First-principles data

Crystal, Space group, Theory, Remark, Energy of mixing from ScNbGe and ScNbSn in the P4/nmm structure [meV/atom]
Sc4Nb4SnGe3, I4mm, GGA-PBEsol, doubtful: the cell and its end members may not have kept one structure, 15.81